DFT results

trigonal K2PtC2 in P-3m1; PW91; mean electron mass 0.27 m_e
YGaAl2N4 in C2/m, +0.5% uniaxial strain along [100]; PBEsol; mean electron mass 0.44 m_e
hexagonal ZnS in P63mc; PBEsol; mean electron mass 0.17 m_e; vs lab value: ZnS (phase not stated): electron mass 0.28 m_e (at Γ)
rutile SnO2, +1.6% biaxial strain in the (001) plane; r²SCAN; mean electron mass 0.21 m_e; vs lab value: unstrained SnO2 (P42/mnm): electron mass 0.3 m_e (density-of-states)
tetragonal ordered Hf0.5Zr0.5O2 in I41/a, +0.5% uniaxial strain along [001]; PBE; mean electron mass 0.88 m_e
TiO2 in P6422; AM05; mean electron mass 1.15 m_e; vs lab value: TiO2 (anatase, I41/amd): electron mass 1 m_e (smallest effective mass, slightly oxygen-deficient)
cubic LaAlO3; PBEsol; mean electron mass 0.52 m_e
Cs2SiTe4 in P-1; PBE; mean electron mass 1.06 m_e
HfO2 in Pca21, -1% uniaxial strain along [100]; PBE; mean electron mass 2.30 m_e
orthorhombic KCu2VSe4 in Ama2, -3% biaxial strain in the (100) plane; PBE; mean electron mass 2.51 m_e
orthorhombic Pb2ZrTiO6 in Amm2, +1% uniaxial strain along [100]; vdW-DF-C09; mean electron mass 0.30 m_e
monoclinic Pb6SSe2Te3 in C2/m; LDA (remark: doubtful); mean electron mass 0.12 m_e